DFT results

| Crystal | Symmetry | Case | Theory | Remark | Result |
|---|---|---|---|---|---|
| amorphous In-Ga-Zn-O (In:Ga:Zn = 2:1:2) | - | O atom (bonded to 2 Ga and 2 Zn; 3.01 Å from the defect) at interstitial H (charge +1; as a hydroxyl; nearest metals In at 2.5 Å, Ga at 2.7 Å, In at 2.7 Å, In at 2.9 Å and Ga at 2.9 Å) | HSE06 on r2SCAN geometries | such values missed their lab check; a learned potential made the glass | ¹⁷O C_Q 3.96 MHz |
| aqueous [Cu(C6H5O2)(OH)]⁻ | - | linear, singlet, ligand bound by 1 phenolic O, protonated at phenolic O; ligand, in any protonation state: catecholate | B3LYP-D4/C-PCM with 12 explicit outer waters | - | mean bond length from Cu to the ligand's phenolic O 1.871 Å; d_avg(Cu–OH) 1.854 angstrom; number of solute–H···OH₂ hydrogen bonds to the outer waters 1; number of solute–outer water hydrogen bonds with the solute as acceptor 6 |
| isolated Cs atom on a suspended pristine 1T-PtSe2 monolayer | - | - | RPBE on r2SCAN+rVV10 geometries | not checked against measurements; may not be converged | through-plane migration barrier across the sheet from the landing site 5.64 eV |
| silicon (100) surface in the 2×1 reconstruction with one hydrogen atom bonded to each dimer atom | - | C atom (in CO; bonded to O, and to 2 Si of the surface) of reacted CO (inserted into a surface Si-Si bond), surface coverage 0.85 nm⁻² | r2SCAN+rVV10 | other products may be lower | internuclear distance of the carbon-oxygen bond 1.21 angstrom; d(C–Si_surf) 1.96 angstrom; height h above the top non-H atom of the adsorbate-free slab 1.1 angstrom |
| Br in place of one Si atom in the top plane of the Si-terminated MnP-type RhSi(011) surface | - | indices refer to a cell with b < a < c | rev-vdW-DF2 | this method missed its lab check on pure metals | Br-for-Si substitutional energy with μ(Br) = E(HBr, gas) − ½E(H2, gas) and μ(Si) = E(solid Si) per atom 0.25 eV |
| an adlayer of CN on Rh(111) | - | 1.01 nm² cell | rev-vdW-DF2 | - | Φ at 15.9 adsorbates per nm² 8.95 eV; average QTAIM (Bader) charge per adsorbate at 15.9 nm⁻² -0.25 e |
| SiC (silicon carbide) | P63mc, hexagonal | As_C substitutional defect at a (0001) double Shockley SF (DSSF) with (6,2) stacking, 4H, Zhdanov sequence towards the Si face, q = +1 | r2SCAN (VASP) | - | Bader charge of As at the site nearest the fault plane -1.9 e; minimum As–Si separation for the site nearest the fault plane 2.190 angstrom; distance of the As atom from its nominal position when occupying the site nearest the fault plane 0.01 angstrom; Q_Bader(As), far from the fault -1.9 e; d_min(As–Si) far from the fault 2.195 angstrom; off-site shift Δr(As) at a site remote from the fault 0.04 angstrom |
| surface reaction COOH_ads → CO_ads + OH_ads over W(110) | - | - | rev-vdW-DF2 | - | C-O bond length in the transition state (breaking bond) 1.83 angstrom; magnitude of the TS imaginary frequency with the slab atoms held fixed 341 cm⁻¹; net Bader charge of the adsorbate at the transition state -1.11 e; ZPVE correction to the forward barrier height -0.07 eV |
| the reaction SiClN(CH3)2* → N(CH3)2* + SiCl* on Ni/Si-terminated NiSi(111) | - | - | optB88-vdW//rev-vdW-DF2 | the same calculation in rev-vdW-DF2 missed its lab check; the surface itself rearranges; the saddle has no imaginary mode on a rigid slab; the barrier may be too low, as DFT didn't follow the whole path | energy barrier for the surface reaction from the adsorbed initial state 0.43 eV |
| reaction Zn(N(CH3)2)(C2H5)* → Zn(N(CH3)2)* + C2H5* on Mo(110) | - | - | harmonic transition-state theory on rev-vdW-DF2 | this method missed its lab check on barriers | 200 °C forward rate constant, log10(k/s⁻¹) 8.7; 300 °C forward rate constant, log10(k/s⁻¹) 9.2; 400 °C forward rate constant, log10(k/s⁻¹) 9.5; log10(k_rev/s⁻¹) at 300 °C, per site at unit coverages 4.6; log10 of the reaction probability per gas-surface collision at 300 °C 0.0 |
| amorphous Zr2Al2O7 network | - | reaction Al-O + HF → Al-F + H-O of one molecule with one Al-O bond, one site chosen for a low-lying TS, bond length 1.84 Å, attacked Al neighbors: 5 O, leaving O neighbors: 2 Al + 1 Zr, angles to the bond: 99°, 106° | PBE0-D3(BJ) on r2SCAN+rVV10 geometries | the same calculation in r2SCAN+rVV10 missed its lab check on reaction energies; a learned potential made the glass; other bonds change too; the search is unsure in glasses with a metal; the molecule falls apart with no barrier; the attacked bond doesn't fully break | energy of reaction from the separated gas molecule and glass, negative when energetically favored -1.08 eV |
| Σ5 (430)/(100)[001] asymmetric tilt grain boundary in fcc Au | - | - | PBEsol + SOC + Landauer transport | the same calculation in r2SCAN missed its lab check | specific resistance (resistance × area) 0.322 fΩ m²; average electron reflection coefficient, incident from the (430) grain 23.4 %; average electron reflection coefficient, incident from the (100) grain 20.7 %; area-normalized Landauer conductance 0.6852 ×10¹⁵ S/m² |
| reaction Zr(CH3)* → Zr(CH2)* + H* on Si-terminated ZrSi2(021) (axes c < a < b) | - | - | optB88-vdW//rev-vdW-DF2 | the same calculation in rev-vdW-DF2 missed its lab check; the barrier may be too low, as DFT didn't follow the whole path | energy barrier for the surface reaction from the adsorbed initial state 1.13 eV |
| β-Si3N4(0001) bearing 6.0 NH2 groups and 6.0 NH groups per nm² | - | reaction N-H* + SiMe3(NHSiMe3) → N-SiMe3* + SiMe3(NH2) (first ligand exchange), 1.50 nm² surface cell | r2SCAN+rVV10 | - | Bader charge of reacting H (TS) 0.48 e; Bader charge of reacting Si (TS) 2.97 e |
| wurtzite GaN with In on 16.7% of the cation sites | - | (0001) film at -1% biaxial strain, one quasi-random Ga40In8N48 cell | DFT-r2SCAN | not checked against measurements | lattice parameter a 3.212 angstrom; lattice constant c 5.300 angstrom |
| amorphous SiO2 bearing 4.1 OH groups per square nanometer | - | F atom (in F5W; bonded to W; one of 5 alike) of reacted WF6 (split into F5W (on O) and F (on Si)), surface coverage 0.69 nm⁻² | PBEsol ΔSCF on r2SCAN+rVV10 geometries | its lab check passed, but had no case like this; one small patch, and a learned potential made the glass; the surface is metastable, as it has a lower form; other products may be lower; less sure, as electrons probably drifted into a level that the hole pulls down | fluorine 1s ionisation energy referred to the adsorbate-free surface's vacuum level after calibration against a single measured line 692.05 eV |